Computed values

formula; system; theory; remark; thermochemical threshold E_th(0 K) [eV]
dipolar dissociation (DD) channel e⁻ + SnH3Br → Br⁻ + [SnH3]⁺ + e⁻ (gas phase); -; r²SCAN-D4//ωB97X-D3(BJ); not checked against measurements; 7.81
gas-phase EI fragmentation SiH3(CF3) + e⁻ → [SiH2(CF3)]⁺ (rearrangement ion) + H + 2e⁻; -; B2GP-PLYP-D3(BJ)//ωB97X-D3(BJ); not checked against measurements; 10.50
the gas-phase dissociative electron attachment e⁻ + Ge(GeH3)Cl3 → GeCl3 + GeH3⁻; -; PBE0-D3(BJ)//ωB97X-D3(BJ); not checked against measurements; 1.25
dipolar dissociation (DD) channel e⁻ + POF3 → O⁻ + [PF3]⁺ + e⁻ (gas phase); -; CCSD(T)//ωB97X-D3(BJ); not checked against measurements; 15.53
gas-phase negative ion formation via e⁻ + NiOCl → NiCl + O⁻; -; PBE0-D3(BJ)//ωB97X-D3(BJ); not checked against measurements; 2.14
gas-phase dissociative ionization e⁻ + SnMe3(OMe) → SnMe2(OMe) + CH3⁺ + 2 e⁻; -; B2GP-PLYP-D3(BJ)//ωB97X-D3(BJ); not checked against measurements; 12.64
gas-phase dissociative electron attachment e⁻ + PCl2(NHMe) → PCl2 + NHMe⁻; -; B2GP-PLYP-D3(BJ)//ωB97X-D3(BJ); not checked against measurements; 2.92
gas-phase dissociative ionization e⁻ + Ru(allyl)Br(CO)3 → RuBr(CO)3⁺ + allyl + 2 e⁻; -; r²SCAN-D4//ωB97X-D3(BJ); not checked against measurements; 10.32
gas-phase dissociative ionization e⁻ + Mo(NtBu)(NH2) → Mo(NH2)⁺ + NtBu + 2 e⁻; -; PBE0-D3(BJ)//ωB97X-D3(BJ); not checked against measurements; 11.28
gas-phase dissociative ionization e⁻ + Mo(NtBu)2H → Mo(NtBu)2⁺ + H + 2 e⁻; -; B2GP-PLYP-D3(BJ)//ωB97X-D3(BJ); "not checked against measurements; spin-contaminated"; 9.65
the gas-phase dissociative ionization e⁻ + RhCp(CO)(PF3) → Rh(CO)(PF3) + Cp⁺ + 2 e⁻; -; B2GP-PLYP-D3(BJ)//ωB97X-D3(BJ); not checked against measurements; 12.36
gas-phase dissociative ionization e⁻ + InMeF(dmp) → InMeF + dmp⁺ (rearranged) + 2 e⁻; dmp: 3-dimethylaminopropyl; ωB97M-V//ωB97X-D3(BJ); not checked against measurements; 8.32
the gas-phase ion-pair formation e⁻ + MoO2(NEt2) → MoO2⁻ + NEt2⁺ (rearranged) + e⁻; -; ωB97M-V//ωB97X-D3(BJ); not checked against measurements; 6.82
dipolar dissociation (DD) channel e⁻ + SbOBr → Br⁻ + [SbO]⁺ + e⁻ (gas phase); -; B2GP-PLYP-D3(BJ)//ωB97X-D3(BJ); not checked against measurements; 7.56
the gas-phase dissociative ionization e⁻ + Sb(SiMe3) → Sb + SiMe3⁺ + 2 e⁻; -; ωB97M-V//ωB97X-D3(BJ); not checked against measurements; 8.44
gas-phase dissociative electron attachment e⁻ + Pd(allyl)2 → Pd(allyl) + allyl⁻; -; B2GP-PLYP-D3(BJ)//ωB97X-D3(BJ); not checked against measurements; 2.73